DFT results

crystal & case & theory & remark & Mo 3d5/2 BE (vs. E$_{F}$, one-point calibration to experiment) [eV] & molybdenum 3d5/2 core-electron binding energy shift (ΔCEBE) from the same level in the substrate [eV] & initial-state component of the Mo 3d5/2 binding energy shift with respect to the substrate line [eV] & ΔBE_final(Mo 3d5/2) vs. substrate peak [eV] \\
\hline
clean Mo(110) & surface Mo atom (bonded to 10 Mo, and to 2 C and Ru of the adsorbate; 0.1 Å above the adsorbate-free surface's top heavy atom) beside intact adsorbed Ru(EtCp)2, coverage 0.89 per nm² & r²SCAN ΔSCF on r²SCAN+rVV10 geometries & its lab check passed, but had no case like this; partly dissociated, with a bond stretched by over 18% & 228.14 & 0.25 & 0.30 & -0.05 \\